[PBE linear response, mean field] Mn2Co3NiGe2 [I-42d], transition: Curie: Curie temperature T_C in the mean-field approximation (linear-response method) = 1188 K
[r2SCAN+U linear response] La₂MnFeO₆ [P1̄], transition: Curie: Curie temperature T_C in the mean-field approximation (linear-response method) = 462 K, θ_CW (linear response) = -191 K, width of the magnon spectrum calculated by linear response = 82 meV, spin-wave stiffness D from linear response = 246 meV Å²
[r2SCAN+U linear response] Cr₂VO₆ [Pna2₁], transition: Curie: Curie temperature T_C in the mean-field approximation (linear-response method) = 645 K, θ_CW (linear response) = 570 K, width of the magnon spectrum calculated by linear response = 730 meV, spin-wave stiffness D from linear response = 226 meV Å²
[r2SCAN linear response] LaCu₃Ni₄O₁₂ [Im3̄], transition: Curie: Curie temperature T_C in the mean-field approximation (linear-response method) = 641 K, θ_CW (linear response) = 641 K, width of the magnon spectrum calculated by linear response = 737 meV
[PBE linear response, mean field] MnCoB [P6̄2m], transition: Curie: Curie temperature T_C in the mean-field approximation (linear-response method) = 1504 K
[r2SCAN linear response, mean field] Mn₂Se₃ [P3̄m1], transition: Curie: Curie temperature T_C in the mean-field approximation (linear-response method) = 883 K
[PBE linear response, mean field] L21 Co₂MnGe, transition: Curie: Curie temperature T_C in the mean-field approximation (linear-response method) = 1254 K
[r2SCAN linear response, mean field] K₂CoPdF₆ [P1̄], transition: Curie: Curie temperature T_C in the mean-field approximation (linear-response method) = 571 K